Q: What does HSE06 give for a stack of orthorhombic Hf0.5Zr0.5O2 between W(001) electrodes (interface 1) (remark: one small model of the interface; this method failed its lab check)?
A: The electron Schottky barrier height at the metal/oxide interface is 1.09 eV.

Task: estimate the ωB97M-V//PBE0-D3(BJ) result for the gas-phase reaction TiCp2Cl2 + SiH4 → TiCp2HCl + SiH3Cl (remark: not checked against measurements).
Answer: enthalpy of activation at 298 K (one step, relative to separated reactants) 116.9 kJ/mol, Δ‡G (one step, 298 K, 1 bar, from separated reactants) 159 kJ/mol, Δ‡G (one step, 500 K, 1 bar, from separated reactants) 188 kJ/mol and Δ‡G (one step, 700 K, 1 bar, from separated reactants) 218 kJ/mol

Q: What does transition-state theory on HSE06-D3(BJ)//r2SCAN+rVV10 give for MoCl5 adsorbed on a full inhibitor layer of benzotriazole (bound by benzotriazole + OH* → C6H4N3* + H2O; 3.6 per nm²) on amorphous Al2O3 with 7.2 OH per 100 Å² of surface (1.11 nm² cell) (remark: not checked against measurements; one patch of a glass that a learned potential made; the slab has a lower form; with estimated vibrations)?
A: The kB T² d ln k_des/dT for molecular desorption at 400 °C is 0.67 eV, the log10 k_des (k_des in s⁻¹) for desorption of the intact molecule at 250 °C is 10.0, the log10 k_des (k_des in s⁻¹) for desorption of the intact molecule at 400 °C is 11.5 and the log10 k_des (k_des in s⁻¹) for desorption of the intact molecule at 550 °C is 12.4.

Q: What does r2SCAN+rVV10 give for the reaction MoOF3* + H2 → MoHOF2* + HF on O-MoOF3*-bearing amorphous SiO2 surface with 4.1 OH per nm², made by O-H* + MoOF4 → O-MoOF3* + HF (1.45 nm² cell) (remark: not checked against measurements; one patch of a glass that a learned potential made; the slab has a lower form)?
A: The surface reaction barrier starting from the adsorbed state is 1.71 eV, the apparent barrier (transition state vs. separated reactants) is 1.61 eV, the ΔE, separated reactants → adsorbed products is 1.19 eV, the reaction energy from the separated reactants to the separated products is 1.40 eV and the reaction energy for desorption of the gaseous product is 0.21 eV.

Task: estimate the ωB97M-V/SMD//B3LYP-D4 result for aqueous Ge–H oxidation of germanium, modeled as a GeH(GeH3)F-H cluster, with peracetic acid as the oxidant (3 further explicit waters, etchant at 1 mol/L, multistep oxidation) (remark: this method missed its lab check).
Answer: electronic energy of the pre-reaction complex with respect to the separated reactants -32.6 kJ/mol, ΔEel(separated reactants → intermediate adduct) -34.7 kJ/mol and relative electronic energy of the product complex (separated reactants set to zero) -423.5 kJ/mol

Task: estimate the HSE06 result for orthorhombic Ni2BaP4 (r2SCAN structure, axes a < b < c).
Answer: ballistic conductance per unit area across the (001) plane 0.192 ×10¹⁵ S/m², ballistic conductance per unit area across the (100) plane 0.209 ×10¹⁵ S/m², ballistic conductance per unit area across the (010) plane 0.335 ×10¹⁵ S/m², ballistic conductance per unit area across the (110) plane 0.279 ×10¹⁵ S/m², ballistic conductance per unit area across the (101) plane 0.226 ×10¹⁵ S/m² and ballistic conductance per unit area across the (011) plane 0.308 ×10¹⁵ S/m²

Q: What does ωB97X-D3(BJ) give for the reactant complex of the gas-phase reaction HfI4 + Si(OH)2(OSiH3)2 → Hf(OSi(OH)(OSiH3)2)I3 + HI (singlet; second reactant: a molecular model of a geminal silanol; surface modeled: silica)?
A: The H-I bond distance (bond that forms during the reaction) is 2.90 Å and the Mayer bond order (MBO) of the H–I bond created during the reaction is 0.00.

Task: estimate the r2SCAN+rVV10 result for CO on pristine hexagonal wurtzite ZnO(10-10) (coverage 0.75 per nm², intact).
Answer: E_ads (negative for stable adsorption) -0.67 eV

Task: estimate the r2SCAN ΔSCF result for an N atom (bonded to 6 Ti at 2.11 to 2.16 Å; 4.2 Å into the electrode from the electrode's outer plane against the amorphous HfO2) in a stack of amorphous HfO2/amorphous SiO2 stack sandwiched between TiN(001) electrodes with 1.7 additional oxygen atoms/nm² (remark: atoms' shifts narrowly missed their lab check; one small model of the interface).
Answer: binding energy of the nitrogen 1s core level from the Fermi energy, calibrated using one experimental line 397.18 eV and ΔEB(N 1s) relative to the mean line inside the electrode 0.00 eV

Q: What does a collision-limit estimate on ωB97M-V//PBE0-D3(BJ) give for the gas-phase reaction WO2Br2 → WO2Br + Br (remark: not checked against measurements)?
A: The upper-bound log10 k(p→∞) at 200 °C, with k in s⁻¹ is -22.7, the upper-bound log10 k(p→∞) at 300 °C, with k in s⁻¹ is -15.7 and the upper-bound log10 k(p→∞) at 400 °C, with k in s⁻¹ is -10.9.

Task: estimate the r2SCAN+rVV10 result for one Pd atom on free-standing pristine graphene, at 6% biaxial tension (where it lands).
Answer: Bader charge on the Pd atom 0.24 e, Hirshfeld-partitioned spin magnetization on Pd 0.00 Bohr magnetons, total spin magnetic moment 0 Bohr magnetons and nearest-neighbour Pd–C distance 2.11 Å

Q: What does r2SCAN with HSE06 band edges give for barium substituting for germanium (BaGe) in GeSi3 (#115) (an ordered alloy, in the growth that favours it most, with chemical potentials relative to the elements of -1.87 eV for Ba and 0 eV for Ge) (remark: not converged with the cell's size; the defect may not keep this charge in a larger cell; not checked against measurements)?
A: The ΔEf(q = +2) with the Fermi energy at the VBM is 5.51 eV and the ΔEf(q = +1) with the Fermi energy at the VBM is 5.52 eV.

Q: What does r2SCAN give for H at an interstitial site near the interface between HfO2/SiO2 and strained Si0.75Ge0.25(001) (in-plane lattice parameter of Si) (1.6 Å into the amorphous SiO2 from interface 4, the lower (001) face of Si0.75Ge0.25 against SiO2, bonded to 1 O at charge +1, bonded to 1 Si at charge -1) (remark: one site in one model; shallow levels aren't counted; probably a metastable form)?
A: The preferred charge state in the p-type limit (Fermi level at the Si0.75Ge0.25 VBM) is 1 e and the q (EF at Si0.75Ge0.25 CBM) is -1 e.

Task: estimate the RPBE//rev-vdW-DF2 result for the reaction 1/2 [RhCl(PF3)2]2(g) + 3/2 Al(C2H5)3(g) → RhAl(s) + 1/2 Al(C2H5)Cl2(g) + 2 PF3(g) + 2 C2H4(g) + 2 C2H6(g) (remark: this method missed its lab check, putting depositions too far uphill).
Answer: electronic reaction energy ΔEr -2.41 eV, reaction free energy at 200 °C with each gas at 1 bar -5.59 eV, reaction free energy at 300 °C with each gas at 1 bar -6.20 eV and reaction free energy at 400 °C with each gas at 1 bar -6.80 eV

Q: What does PBEsol give for Al substituting for Si at the (114)[1-10] symmetric tilt grain boundary in C11b WSi2 (one solute atom per 0.82 nm²) (remark: not checked against measurements)?
A: The lowest segregation energy, referenced to a substitutional site in bulk WSi2 (negative values favour segregation) is 0.00 eV.

Q: What does harmonic transition-state theory on r2SCAN+rVV10//rev-vdW-DF2 give for the reaction CH4* → CH3* + H* on W(110) (remark: the same calculation in rev-vdW-DF2 missed its lab check on barriers)?
A: The log10 of the forward rate constant in s⁻¹ at 200 °C is 5.0, the log10 of the forward rate constant in s⁻¹ at 300 °C is 6.0, the log10 of the forward rate constant in s⁻¹ at 400 °C is 6.7, the log₁₀(k_−1/s⁻¹), reverse step, per site with θ = 1 for each reacting adsorbate, T = 300 °C is -1.7 and the log10 of the reactive sticking coefficient at 300 °C is -5.0.

Q: What does r2SCAN give for a complex of bismuth substituting for silicon and a silicon vacancy (BiSi–VSi) in 4H-silicon carbide (#186) (in the lowest form on its migration path) (remark: a rival form or path lies close; not checked against measurements)?
A: The relaxation volume for q = -2, EF at the VBM is 6.3 Å3 and the relaxation volume for q = -2, EF at the CBM is 5.5 Å3.

Task: estimate the r2SCAN result for the H interstitial at the SiO2/Si0.75Ge0.25(110) interface (Si0.75Ge0.25 strained to Si) (0.1 Å into the Si0.75Ge0.25 from interface 2, bonded to 1 O at charge +1, bonded to 1 Si at charge -1) (remark: one site in one model; its depth differs with its charge; the same calculation in HSE06 missed its lab check).
Answer: (+1/-1) charge transition level above the VBM of Si0.75Ge0.25 0.26 eV

Task: estimate the r2SCAN result for a Zn atom (bonded to 4 O; 3.22 Å from the defect) at an O vacancy holding one H (charge -1; as H on metal; the missing O was bonded to 1 In, 1 Ga and 2 Zn; nearest metals Ga at 1.7 Å, Zn at 2.0 Å, Zn at 2.4 Å, In at 3.1 Å and Ga at 3.2 Å) in amorphous InGaZnO4 (remark: such values missed their lab check; a learned potential made the glass; it may ionize in a larger cell; metals trap two of the electrons, and in HSE06 such forms are almost never as stable as charge +1).
Answer: ⁶⁷Zn C_Q 21.5 MHz and EFG tensor asymmetry 0.80

Task: estimate the dielectric-dependent range-separated hybrid r2SCAN result for As_In defect in a free-standing InSe monolayer (remark: such values missed their lab check).
Answer: trap level Et − Ev (0/−) 2.70 eV, trap depth Ec − Et (0/−) 0.48 eV and (0/-1) transition level referenced to vacuum -4.25 eV

Task: estimate the r2SCAN+rVV10 result for the reaction Ti* + 4 F* + Hhfac(g) → Ti vacancy + TiF3(hfac)(g) + HF(g) at a top Ti atom (originally bonded to 4 O and 2 F) on fluorinated anatase TiO2 (101) slab with 10.3 F atoms per square nanometre (1.16 nm² cell) (remark: this method missed its lab check on which materials etch).
Answer: ΔE_rxn per atom removed (overall reaction) 3.74 eV

Task: estimate the PBEsol + Boltzmann transport with a constant mean free path result for Heusler InZrNi2 (r2SCAN structure) (remark: the same calculation in r2SCAN missed its lab check; the mean Hall coefficient's sign depends on the scattering that is assumed).
Answer: ordinary RH (295 K, B → 0) 0.049 ×10⁻¹⁰ m³/C

Task: estimate the CCSD(T)//PBE0-D3(BJ) result for the gas-phase reaction Mo(CO)5(NCMe) → Mo(CO)5 + MeCN (NCMe: acetonitrile).
Answer: reaction enthalpy for bond cleavage at 298 K 125.9 kJ/mol

Q: What does B2GP-PLYP-D3(BJ)//ωB97X-D3(BJ) give for the gas-phase electron-impact dissociative ionization e + TaOCl2 → TaCl2⁺ + O + 2e (remark: not checked against measurements)?
A: The thermochemical reaction threshold ΔE(0 K) is 15.97 eV.